GGA-PBEsol predicts that the band of the Si-O stretch of OH bonded to Hf and Si (one mode per cell) at the reacting site after the step O-H* + HfBr4 → O-HfBr3* + HBr on hydroxylated α-cristobalite SiO2(101) (single silanols, 4.9 OH/nm²) (cell covering 1.6 square nanometres) (remark: not checked against measurements; the product may have lower forms; less sure, as it couples to atoms that were held; rough, from few k-points) has an IR band intensity per simulation cell (sum over both field directions parallel to the surface) of 420 km/mol.